Calculated properties

Crystal; Case; Method; Remark; Result
a-InGaZnO4 (low density, 5.24 g/cc); "O atom (neighbours Ga at 1.80 Å (which has 4 O), Zn at 1.92 Å (4 O), In at 2.16 Å (5 O); 3.18 Å from the defect) at an O vacancy holding one H (charge +1; as H on metal; the missing O was bonded to 2 In, 1 Ga and 1 Zn; nearest metals Ga at 1.8 Å, Zn at 2.0 Å, In at 2.5 Å, In at 3.1 Å and In at 3.7 Å)"; HSE06 on r²SCAN geometries; "such values missed their lab check; a learned potential made the glass"; "¹⁷O NMR quadrupolar coupling parameter C_Q -2.81 MHz; asymmetry parameter η of the electric field gradient tensor 0.82"
amorphous SiO2 slab terminated with OH at an areal density of 4.1 nm⁻²; etch step (*O)3SiF + CH3F(g) → (*O)2SiF2 + *OCH3 (CH3F breaking the Si-O back bond), Si site with initial bond lengths Si-F 1.58 Å and Si-O 1.60, 1.61, 1.63 Å, breaking the 1.63 Å bond, 1.45 nm² cell; transition-state theory on RPBE//r²SCAN+rVV10; "r2SCAN+rVV10 missed its lab check on barriers; one patch of a glass that a learned potential made; one site of one small amorphous model; the reference surface relaxed to a lower form; the surface is metastable, as it has a lower form"; "decadic logarithm of the barrier-crossing frequency per vacant site in s⁻¹ from the gas at 1 Torr and 25 °C -45.0; decadic logarithm of the barrier-crossing frequency per vacant site in s⁻¹ from the gas at 1 Torr and 250 °C -24.7; decadic logarithm of the barrier-crossing frequency per vacant site in s⁻¹ from the gas at 1 Torr and 600 °C -13.7"